compound, space group, system, method, remark, isotropic HFCC of ²⁹Si [MHz], axial component b of the ²⁹Si hyperfine tensor (A∥ = a + 2b) [MHz]
4H-silicon carbide, -, "Mo interstitial, 4H polytype, charge +3, spin 3/2, about C3v symmetry, nucleus: Si with 4 C at 1.76 to 2.06 Å and 1 Mo at 2.27 Å, 2.27 Å from the atom with the most spin, mean of 3 alike", HSE06, the ground state is unsure; the isotropic part lacks core polarization, 13.8, 0.70
diamond cubic Si, Fd-3m, "S on Si's site, charge +1, spin 1/2, about Td symmetry, nucleus: Si with 4 Si at 2.34 to 2.37 Å, 2.34 Å from the atom with the most spin, mean of 12 alike", DD-PBE0 on HSE06 geometries, the isotropic part lacks core polarization, 4.82, 0.13